DFT results

In5Te(1 1 1) in Cm, No. 8 was studied in r2SCAN+rVV10 (remark: perhaps lowered by a distortion), where its surface energy per unit area equals 0.35 J/m^2. Within DFT (r2SCAN), Ti3GeO8(1 1 1) in C222, No. 21 is found to have a surface energy per unit area of 0.83 J/m^2. Within DFT (r2SCAN), PbTi2O6(3 1 0) in Pbcn, No. 60 is found to have a surface energy per unit area of 1.06 J/m^2. Within DFT (r2SCAN), the (100) surface of SrLa2O4 in Fd-3m is found to have a surface energy per unit area of 0.83 J/m^2.